First-principles data

| formula | symmetry | case | functional | average DOS within approximately ±0.2 eV of the Fermi level [states/eV per atom] |
|---|---|---|---|---|
| VMoN2 | P-6m2 | -0.5% (0001) biaxial strain | DFT-PBE | 0.513 |